DFT results

When Cr7Mo [I4/mmm] (ε_biax = -2% in the (001) plane) is calculated with DFT (r2SCAN), the strain perpendicular to the (001) plane is 1.284 %. When Ga2InP2As [I-4m2] (ε_biax = +2.4% in the (001) plane) is calculated with DFT (r2SCAN), the strain perpendicular to the (001) plane is -2.264 %.